Q: What does DFT-r2SCAN give for TaB$_{2}$ (P6/mmm)?
A: The mean net Bader charge per Ta atom is 1.52 e and the mean net Bader charge per B atom is -0.76 e.

Task: estimate the r2SCAN+rVV10 result for ZrO$_{2}$:Ta,N (P21/c monoclinic) with 6.25% cation-site Ta and 3.12% anion-site N (zero stress, one Zr$_{30}$Ta$_{2}$O$_{62}$N$_{2}$ special quasirandom structure (SQS)).
Answer: average Bader charge per Ta atom 2.94 e, average Bader charge per Zr atom 2.68 e, average Bader charge per O atom -1.34 e and average Bader charge per N atom -1.65 e